Relaxed structures from a DFT study of HCOO adsorbed on Mo(321) precovered with 1.2 PhEt per nm²

They can include metastable forms and reference structures, such as a clean host or a free molecule. Learned potentials proposed many of the starting structures, and made any amorphous part.

A slab (C17H21Mo99O2), relaxed in rev-vdW-DF2 with the first 45 atoms held:
139
Lattice="13.6343 0 0 -5.9991 12.2436 0 0 0 27.5" pbc="T T F"
Mo 0 0 6
Mo 2.363 1.36 6
Mo 4.727 2.721 6
Mo 7.09 4.081 6
Mo 9.453 5.442 6
Mo -1.818 6.802 6
Mo 0.545 8.162 6
Mo 2.909 9.523 6
Mo 5.272 10.883 6
Mo 9.271 0.291 6.841
Mo 11.635 1.652 6.841
Mo 0.364 3.012 6.841
Mo 2.727 4.373 6.841
Mo 5.09 5.733 6.841
Mo 7.453 7.093 6.841
Mo -3.818 8.454 6.841
Mo -1.454 9.814 6.841
Mo 0.909 11.175 6.841
Mo 4.908 0.583 7.683
Mo 7.272 1.943 7.683
Mo 9.635 3.304 7.683
Mo -1.636 4.664 7.683
Mo 0.727 6.025 7.683
Mo 3.09 7.385 7.683
Mo 5.454 8.745 7.683
Mo 7.817 10.106 7.683
Mo -3.454 11.466 7.683
Mo 0.545 0.875 8.525
Mo 2.909 2.235 8.525
Mo 5.272 3.595 8.525
Mo 7.635 4.956 8.525
Mo 9.998 6.316 8.525
Mo -1.272 7.677 8.525
Mo 1.091 9.037 8.525
Mo 3.454 10.397 8.525
Mo 5.817 11.758 8.525
Mo 9.817 1.166 9.366
Mo 12.18 2.526 9.366
Mo 0.909 3.887 9.366
Mo 3.272 5.247 9.366
Mo 5.636 6.608 9.366
Mo 7.999 7.968 9.366
Mo -3.272 9.328 9.366
Mo -0.909 10.689 9.366
Mo 1.454 12.049 9.366
Mo 3.095 0.122 10.218
Mo 5.46 1.473 10.216
Mo 7.822 2.836 10.21
Mo 10.184 4.192 10.226
Mo -1.1 5.564 10.211
Mo 1.272 6.916 10.215
Mo 3.636 8.272 10.225
Mo 6 9.64 10.211
Mo -5.271 11.001 10.206
Mo 8.207 5.854 11.038
Mo -3.073 7.216 11.042
Mo 1.661 9.931 11.042
Mo 4.015 11.294 11.038
Mo 12.376 0.414 11.088
Mo 1.119 1.777 11.064
Mo 3.482 3.148 11.068
Mo 5.85 4.504 11.073
Mo -0.713 8.578 11.093
Mo 1.458 4.776 11.835
Mo 8.019 0.687 11.874
Mo 10.376 2.063 11.929
Mo -0.882 3.436 11.897
Mo 3.809 6.143 11.914
Mo 6.18 7.488 11.874
Mo 8.559 8.851 11.862
Mo -2.72 10.237 11.92
Mo -0.356 11.578 11.886
Mo 3.689 0.981 12.792
Mo 6.025 2.333 12.761
Mo 8.384 3.749 12.764
Mo 10.758 5.054 12.759
Mo -0.531 6.427 12.764
Mo 1.846 7.779 12.777
Mo 4.23 9.112 12.755
Mo 6.54 10.506 12.766
Mo -4.705 11.889 12.773
Mo 12.914 1.256 13.486
Mo 1.623 2.624 13.461
Mo 3.938 4.003 13.48
Mo 6.303 5.355 13.466
Mo 8.731 6.78 13.516
Mo -0.185 9.44 13.454
Mo 2.182 10.849 13.539
Mo -2.569 8.022 13.639
Mo 4.529 12.079 13.642
Mo 8.491 1.696 14.243
Mo 10.968 2.866 14.243
Mo -0.323 4.259 14.219
Mo -4.604 9.823 14.244
Mo 6.225 0.133 14.324
Mo 1.964 5.63 14.307
Mo 4.451 7.033 14.342
Mo 6.766 8.271 14.306
Mo -2.116 11.042 14.26
C 9.946 6.96 15.605
C 3.394 11.099 15.621
H 10.221 5.918 15.805
C 8.509 7.277 15.834
C 1.954 11.422 15.848
C -2.621 7.927 15.853
H 3.666 10.064 15.854
C 4.457 12.075 15.865
C -3.058 9.322 16.04
C 10.019 1.226 16.056
H -1.024 6.514 16.144
C 7.622 0.571 16.222
C 8.175 8.666 16.22
H 6.066 10.687 16.153
H 7.955 6.479 16.341
C 8.672 1.532 16.447
H 10.807 1.921 16.426
O 1.98 6.061 16.375
O 3.902 7.234 16.377
H -0.553 8.189 16.394
C -4.407 9.627 16.438
H -2.27 10.02 16.405
H 1.402 10.631 16.368
H 12.503 0.118 16.469
C -1.371 7.468 16.582
C 5.697 11.618 16.614
H 6.681 0.752 16.767
H 7.248 8.827 16.792
H 8.443 2.489 16.921
C 2.869 6.765 16.942
H -4.627 10.58 16.927
H 2.731 6.988 18.017
C -1.601 7.303 18.09
C 5.427 11.408 18.11
H -2.392 6.563 18.287
H 4.656 10.637 18.264
H 11.073 0.093 18.587
H -0.682 6.961 18.589
H -1.91 8.253 18.554
H 6.341 11.086 18.633

A slab (C17H21Mo99O2), relaxed in rev-vdW-DF2 with the first 45 atoms held:
139
Lattice="13.6343 0 0 -5.9991 12.2436 0 0 0 27.5" pbc="T T F"
Mo 0 0 6
Mo 2.363 1.36 6
Mo 4.727 2.721 6
Mo 7.09 4.081 6
Mo 9.453 5.442 6
Mo -1.818 6.802 6
Mo 0.545 8.162 6
Mo 2.909 9.523 6
Mo 5.272 10.883 6
Mo 9.271 0.291 6.841
Mo 11.635 1.652 6.841
Mo 0.364 3.012 6.841
Mo 2.727 4.373 6.841
Mo 5.09 5.733 6.841
Mo 7.453 7.093 6.841
Mo -3.818 8.454 6.841
Mo -1.454 9.814 6.841
Mo 0.909 11.175 6.841
Mo 4.908 0.583 7.683
Mo 7.272 1.943 7.683
Mo 9.635 3.304 7.683
Mo -1.636 4.664 7.683
Mo 0.727 6.025 7.683
Mo 3.09 7.385 7.683
Mo 5.454 8.745 7.683
Mo 7.817 10.106 7.683
Mo -3.454 11.466 7.683
Mo 0.545 0.875 8.525
Mo 2.909 2.235 8.525
Mo 5.272 3.595 8.525
Mo 7.635 4.956 8.525
Mo 9.998 6.316 8.525
Mo -1.272 7.677 8.525
Mo 1.091 9.037 8.525
Mo 3.454 10.397 8.525
Mo 5.817 11.758 8.525
Mo 9.817 1.166 9.366
Mo 12.18 2.526 9.366
Mo 0.909 3.887 9.366
Mo 3.272 5.247 9.366
Mo 5.636 6.608 9.366
Mo 7.999 7.968 9.366
Mo -3.272 9.328 9.366
Mo -0.909 10.689 9.366
Mo 1.454 12.049 9.366
Mo 3.095 0.121 10.22
Mo 5.46 1.473 10.217
Mo 7.823 2.837 10.21
Mo 10.183 4.193 10.225
Mo -1.1 5.564 10.209
Mo 1.271 6.915 10.215
Mo 3.635 8.273 10.226
Mo 6 9.638 10.21
Mo -5.269 11 10.205
Mo 8.211 5.854 11.039
Mo -3.071 7.216 11.043
Mo 1.661 9.931 11.042
Mo 4.016 11.293 11.038
Mo 12.379 0.416 11.084
Mo 1.122 1.777 11.062
Mo 3.482 3.148 11.069
Mo 5.851 4.504 11.073
Mo -0.71 8.579 11.091
Mo 1.456 4.777 11.836
Mo 8.018 0.688 11.874
Mo 10.376 2.061 11.929
Mo -0.881 3.439 11.896
Mo 3.807 6.142 11.915
Mo 6.179 7.487 11.872
Mo 8.559 8.851 11.864
Mo -2.721 10.232 11.926
Mo -0.355 11.578 11.884
Mo 3.687 0.974 12.793
Mo 6.027 2.336 12.76
Mo 8.382 3.749 12.77
Mo 10.756 5.048 12.761
Mo -0.532 6.429 12.771
Mo 1.842 7.782 12.779
Mo 4.223 9.111 12.753
Mo 6.538 10.506 12.764
Mo -4.71 11.887 12.774
Mo 12.911 1.262 13.482
Mo 1.624 2.621 13.461
Mo 3.939 3.999 13.478
Mo 6.304 5.361 13.463
Mo 8.734 6.786 13.528
Mo -0.19 9.446 13.456
Mo 2.187 10.855 13.544
Mo -2.562 8.013 13.619
Mo 4.54 12.075 13.621
Mo 8.493 1.701 14.246
Mo 10.964 2.866 14.244
Mo -0.319 4.262 14.219
Mo -4.612 9.845 14.248
Mo 6.224 0.135 14.32
Mo 1.955 5.627 14.309
Mo 4.449 7.034 14.34
Mo 6.755 8.279 14.299
Mo -2.124 11.042 14.264
C 9.919 7.057 15.648
C 3.389 11.15 15.653
C 8.472 7.342 15.839
H 10.231 6.032 15.866
C -2.717 8.084 15.865
H 3.689 10.126 15.889
C 1.947 11.453 15.852
C 4.397 12.173 15.86
C 9.959 1.309 16.108
C -3.165 9.459 16.116
C 7.592 0.606 16.214
H -1.736 7.78 16.242
C 8.106 8.734 16.208
H 5.373 11.865 16.248
O 2.01 6.013 16.383
H 7.93 6.542 16.357
O 3.928 7.191 16.383
H 1.398 10.661 16.374
C 8.603 1.604 16.475
H 10.737 2.009 16.484
C -4.526 9.739 16.479
H -2.395 10.165 16.498
H 6.63 0.77 16.733
H 7.142 8.883 16.729
H 7.242 3.201 16.937
H 8.943 3.673 16.936
H 7.736 11.332 16.911
C 2.904 6.706 16.954
H -4.203 11.806 16.962
C 8.251 2.865 17.232
C -4.898 10.994 17.233
H 2.784 6.902 18.035
C 8.315 2.649 18.751
C -4.883 10.767 18.752
H 8.037 9.981 19.041
H 7.612 1.864 19.068
H 9.325 2.342 19.062
H -3.885 10.456 19.092
H 8.058 3.574 19.287
H -5.156 11.689 19.285

A slab (C17H21Mo99O2), relaxed in rev-vdW-DF2 with the first 45 atoms held:
139
Lattice="13.6343 0 0 -5.9991 12.2436 0 0 0 27.5" pbc="T T F"
Mo 0 0 6
Mo 2.363 1.36 6
Mo 4.727 2.721 6
Mo 7.09 4.081 6
Mo 9.453 5.442 6
Mo -1.818 6.802 6
Mo 0.545 8.162 6
Mo 2.909 9.523 6
Mo 5.272 10.883 6
Mo 9.271 0.291 6.841
Mo 11.635 1.652 6.841
Mo 0.364 3.012 6.841
Mo 2.727 4.373 6.841
Mo 5.09 5.733 6.841
Mo 7.453 7.093 6.841
Mo -3.818 8.454 6.841
Mo -1.454 9.814 6.841
Mo 0.909 11.175 6.841
Mo 4.908 0.583 7.683
Mo 7.272 1.943 7.683
Mo 9.635 3.304 7.683
Mo -1.636 4.664 7.683
Mo 0.727 6.025 7.683
Mo 3.09 7.385 7.683
Mo 5.454 8.745 7.683
Mo 7.817 10.106 7.683
Mo -3.454 11.466 7.683
Mo 0.545 0.875 8.525
Mo 2.909 2.235 8.525
Mo 5.272 3.595 8.525
Mo 7.635 4.956 8.525
Mo 9.998 6.316 8.525
Mo -1.272 7.677 8.525
Mo 1.091 9.037 8.525
Mo 3.454 10.397 8.525
Mo 5.817 11.758 8.525
Mo 9.817 1.166 9.366
Mo 12.18 2.526 9.366
Mo 0.909 3.887 9.366
Mo 3.272 5.247 9.366
Mo 5.636 6.608 9.366
Mo 7.999 7.968 9.366
Mo -3.272 9.328 9.366
Mo -0.909 10.689 9.366
Mo 1.454 12.049 9.366
Mo 3.095 0.121 10.218
Mo 5.46 1.473 10.217
Mo 7.823 2.837 10.21
Mo 10.183 4.192 10.227
Mo -1.1 5.565 10.211
Mo 1.271 6.916 10.215
Mo 3.635 8.273 10.224
Mo 6 9.639 10.21
Mo -5.27 11 10.206
Mo 8.208 5.854 11.037
Mo -3.074 7.217 11.043
Mo 1.662 9.931 11.042
Mo 4.017 11.292 11.039
Mo 12.38 0.415 11.085
Mo 1.12 1.777 11.063
Mo 3.482 3.148 11.068
Mo 5.851 4.504 11.073
Mo -0.713 8.577 11.094
Mo 1.458 4.776 11.835
Mo 8.02 0.687 11.874
Mo 10.377 2.06 11.93
Mo -0.881 3.437 11.895
Mo 3.809 6.143 11.914
Mo 6.179 7.488 11.874
Mo 8.559 8.851 11.864
Mo -2.72 10.237 11.922
Mo -0.354 11.577 11.886
Mo 3.688 0.981 12.791
Mo 6.027 2.334 12.76
Mo 8.382 3.746 12.769
Mo 10.757 5.049 12.76
Mo -0.532 6.428 12.766
Mo 1.845 7.78 12.778
Mo 4.228 9.11 12.755
Mo 6.54 10.506 12.768
Mo -4.704 11.89 12.772
Mo 12.913 1.259 13.484
Mo 1.623 2.625 13.461
Mo 3.939 4.003 13.479
Mo 6.303 5.359 13.465
Mo 8.727 6.778 13.518
Mo -0.185 9.441 13.454
Mo 2.187 10.852 13.544
Mo -2.571 8.018 13.643
Mo 4.539 12.072 13.623
Mo 8.494 1.698 14.246
Mo 10.968 2.863 14.243
Mo -0.32 4.261 14.218
Mo -4.605 9.827 14.244
Mo 6.223 0.133 14.321
Mo 1.963 5.629 14.306
Mo 4.449 7.034 14.343
Mo 6.761 8.275 14.307
Mo -2.116 11.042 14.26
C 9.929 6.964 15.608
C 3.389 11.142 15.653
H 10.198 5.922 15.812
C 8.492 7.29 15.835
C -2.631 7.925 15.858
H 3.686 10.117 15.888
C 1.948 11.45 15.854
C 4.401 12.162 15.86
C -3.061 9.322 16.044
C 9.966 1.3 16.101
C 7.597 0.604 16.215
H -1.047 6.499 16.156
C 8.166 8.684 16.215
H 5.378 11.852 16.245
H 7.936 6.497 16.349
O 1.979 6.048 16.377
O 3.905 7.215 16.38
H -0.566 8.17 16.418
C -4.408 9.636 16.437
H -2.269 10.015 16.411
H 1.397 10.66 16.376
C 8.612 1.6 16.473
H 10.747 1.999 16.475
C -1.391 7.454 16.595
H 6.637 0.769 16.738
H 7.234 8.861 16.776
H 8.96 3.666 16.935
C 2.872 6.745 16.946
H -4.622 10.592 16.922
H 7.259 3.198 16.958
C 8.271 2.858 17.237
H 2.739 6.961 18.022
C -1.638 7.286 18.1
H -2.436 6.55 18.286
H -0.726 6.935 18.607
H -1.945 8.236 18.563
C 8.359 2.637 18.755
H 9.374 2.33 19.049
H 7.662 1.85 19.079
H 8.109 3.56 19.298
